DFT results

Within PBEsol+SOC, BiAm (R-3m, No. 166) is found to have a density of electronic states g(E) within roughly 0.4 eV on either side of the Fermi level of 2.072 states/eV per atom, a max. atomic spin moment m_s of 6.056 μB and a maximum on-site orbital magnetic moment (absolute value) of 1.005 μB.
PbSi7C3Ge5 (R3m, No. 160) was studied in r2SCAN+SOC, where its density of electronic states g(E) within roughly 0.4 eV on either side of the Fermi level equals 0.086 states/eV per atom.
Within r2SCAN-L, Co2Cr2VNb3 (Cmmm, No. 65) is found to have a density of electronic states g(E) within roughly 0.4 eV on either side of the Fermi level of 0.963 states/eV per atom.
Sb3Se3O (P63/m, No. 176) was studied in MS2 (remark: doubtful), where its density of electronic states g(E) within roughly 0.4 eV on either side of the Fermi level equals 0.279 states/eV per atom.
HfTaW2O8 (C2/m) was studied in LDA (remark: doubtful: the cells may be in different spin or electronic states, so their differences needn't come from the stated change), where its density of electronic states g(E) within roughly 0.4 eV on either side of the Fermi level equals 0.559 states/eV per atom.
AlTiSe3 (Pnma, No. 62) was studied in r2SCAN (remark: doubtful: the run may have ended in a false, metastable or unconverged electronic or spin state), where its density of electronic states g(E) within roughly 0.4 eV on either side of the Fermi level equals 0.399 states/eV per atom.
Within PBEsol, La4BiAs2Te (Cmmm) is found to have a density of electronic states g(E) within roughly 0.4 eV on either side of the Fermi level of 0.318 states/eV per atom and an energy per atom referenced to the P2/m atomic arrangement of 64.35 meV atom⁻¹.
Al5Ru6W (Cmmm, No. 65) was studied in LDA, where its density of electronic states g(E) within roughly 0.4 eV on either side of the Fermi level equals 0.524 states/eV per atom.
Within HSE12s, FeMnSr3O7 (Cmcm, No. 63) (remark: not the ground state) is found to have a density of electronic states g(E) within roughly 0.4 eV on either side of the Fermi level of 0.048 states/eV per atom, a near-E_F spin polarization of 93.10 % and a max. atomic spin moment m_s of 3.737 μB.
MgNi2Te3 (P6322) (-1.6% biaxial strain in the (0001) plane) was studied in HSE06, where its density of electronic states g(E) within roughly 0.4 eV on either side of the Fermi level equals 0.420 states/eV per atom, its ΔE vs. the undeformed cell equals 3.752 meV atom⁻¹ and its mean in-plane stress (negative in compression) equals -1.754 GPa.
Within AM05, SnCdPb2Te4 (Cccm, No. 66) is found to have a density of electronic states g(E) within roughly 0.4 eV on either side of the Fermi level of 0.115 states/eV per atom.
Sn2Ta (Fddd, No. 70) was studied in OFR2, where its density of electronic states g(E) within roughly 0.4 eV on either side of the Fermi level equals 0.504 states/eV per atom.
Nb2ScLuSi2 (Pmma, No. 51) was studied in PBEsol, where its density of electronic states g(E) within roughly 0.4 eV on either side of the Fermi level equals 0.781 states/eV per atom.
TaSn2MnO8 (Immm, No. 71) was studied in PBEsol, where its density of electronic states g(E) within roughly 0.4 eV on either side of the Fermi level equals 0.139 states/eV per atom, its near-E_F spin polarization equals 90.29 %, its arithmetic mean of the Voigt and Reuss shear moduli equals 64.57 GPa, its polycrystalline Young's modulus (Hill) equals 173.8 GPa, its maximum zone-centre vibrational frequency of the computational cell equals 773.6 cm-1 and its max. atomic spin moment m_s equals 3.343 μB.
Within TPSS, NiPtFeMn (Pmmm, No. 47) is found to have a density of electronic states g(E) within roughly 0.4 eV on either side of the Fermi level of 0.807 states/eV per atom and a max. atomic spin moment m_s of 3.249 μB.
Within r2SCAN, Ni7PdPtFe3 (Pmmm, No. 47) is found to have a density of electronic states g(E) within roughly 0.4 eV on either side of the Fermi level of 0.689 states/eV per atom, a near-E_F spin polarization of -55.44 % and a max. atomic spin moment m_s of 3.292 μB.
AgTi2 (Cmcm, No. 63) was studied in HISS, where its density of electronic states g(E) within roughly 0.4 eV on either side of the Fermi level equals 0.559 states/eV per atom, its near-E_F spin polarization equals -22.78 % and its max. atomic spin moment m_s equals 0.988 μB.
Within TM, Rh4Mg2SrSi4 (I-42m, No. 121) (pressurized to 5 GPa) is found to have a density of electronic states g(E) within roughly 0.4 eV on either side of the Fermi level of 0.349 states/eV per atom.
Within optPBE-vdW, Ni3CoGe2 (P3m1, No. 156) is found to have a density of electronic states g(E) within roughly 0.4 eV on either side of the Fermi level of 0.686 states/eV per atom.
Co4Mn3Ge (Fmmm, No. 69) was studied in r2SCAN, where its density of electronic states g(E) within roughly 0.4 eV on either side of the Fermi level equals 0.655 states/eV per atom and its max. atomic spin moment m_s equals 3.162 μB.
CoK2Te2 (Ibam, No. 72) (spin-restricted) was studied in r2SCAN (remark: doubtful: the average over energy may be far from the value at the Fermi level itself, and can even change the other way), where its density of electronic states g(E) within roughly 0.4 eV on either side of the Fermi level equals 0.803 states/eV per atom.
Ru9O10 (P-1, No. 2) was studied in r2SCAN, where its density of electronic states g(E) within roughly 0.4 eV on either side of the Fermi level equals 0.693 states/eV per atom.
titanium disulphide (C2/m, No. 12) was studied in r2SCAN+rVV10, where its density of electronic states g(E) within roughly 0.4 eV on either side of the Fermi level equals 0.157 states/eV per atom.
Sn2AuPdNi8 (P-1, No. 2) (pressurized to 2.5 GPa) was studied in PBEsol, where its density of electronic states g(E) within roughly 0.4 eV on either side of the Fermi level equals 1.281 states/eV per atom.